First-principles data

| Formula | System | Theory | Remark | Standard Gibbs energy change at 25 °C [kJ/mol] |
|---|---|---|---|---|
| aqueous conversion of [Mg(H3SiO4)(H2O)5]⁺ (octahedral, singlet, ligand bound by 1 O, protonated at O ×3) to [Mg(H3SiO4)(H2O)4]⁺ (octahedral, singlet, ligand bound by 1 O and 1 OH, protonated at O ×2 and coordinated O) | balanced by liquid water; ligand, in any protonation state: silicate | PBE0-D3(BJ)/SMD//B3LYP-D4 with no outer waters | not checked against measurements | 14.4 |